Simulation summary

[r2SCAN] Be2ZnHgS4 (P-42m, tetragonal): electron band mass = 0.22 m_0
[r2SCAN] Ba2TlNbO6 (I4/m, tetragonal): electron band mass = 0.33 m_0
[r2SCAN] ordered Cs0.5Li0.5H (R3m, rhombohedral): electron band mass = 0.61 m_0
[PBEsol+D3(BJ)+SOC] NaLaTe2 (P-3m1, trigonal) (remark: doubtful): electron band mass = 0.79 m_0
[vdW-DF-cx] ordered PbS0.8Se0.2 (R-3m, rhombohedral) (remark: doubtful: the gap is so narrow that the bands may be inverted): electron band mass = 0.12 m_0
[HSE06] SnHg2ZnTe4 (R3m, rhombohedral): electron band mass = 0.14 m_0
[rVV10] TlSnF3 (R-3, rhombohedral): electron band mass = 1.03 m_0
[LDA] Rb2LiOCl (P4/mmm, tetragonal): electron band mass = 0.39 m_0
[PBEsol] MgCd2ZnS4 (R3m, rhombohedral): electron band mass = 0.17 m_0
[LDA] Tl2LiYI6 (Fm-3m, cubic) (remark: doubtful): electron band mass = 0.35 m_0
[r2SCAN] GaPO2S2 (P1, triclinic): electron band mass = 0.90 m_0
[rVV10] ordered ZrS1.25Se0.75 (Pm, monoclinic): electron band mass = 0.69 m_0
[r2SCAN] Rb3Ag3Sb2 (R-3m, rhombohedral): electron band mass = 0.34 m_0
[r2SCAN] Ca3PtO4 (I4/mmm): electron band mass = 0.83 m_0
[r2SCAN+SOC] Ga3InAsSb2P (Pm) (remark: doubtful: the gap is so narrow that the bands may be inverted): electron band mass = 0.03 m_0
[PBEsol] ordered Cs0.8K0.2H (R-3m, rhombohedral) (remark: doubtful): electron band mass = 0.47 m_0